First-principles data

triclinic C₁₈H₁₂F₄MnN₂O₆ (P1̄), (101̄) surface, outermost layer H, subsurface CN (out of CNF), CH (out of CH₂O₂F), CH, C, C (out of CH) and 2 H, from the bulk band edges | r2SCAN+rVV10 | electron affinity 3.53 eV
cubic Laves phase Ir₂Zr, (110) surface, outermost layer a half layer of Ir, subsurface ZrIr | r²SCAN | work function 4.55 eV